2H-WS2:V (P63/mmc, [V] = 7.7×10²⁰ cm⁻³, 4.17% of W sites), bulk layered crystal, periodic array of neutral dopants, at the undoped r2SCAN+rVV10 lattice, site symmetry -6m2 by r2SCAN+rVV10 (remark: not checked against measurements) => mean nearest-neighbor distance of V 2.357 Å, displacement of V from the lattice site 0.00 Å, mean nearest-neighbor distance of the replaced atom in the undoped host 2.409 Å